First-principles data

- monoclinic Ba8Ca2Mg (space group C2/m): r2SCAN bulk modulus 10 GPa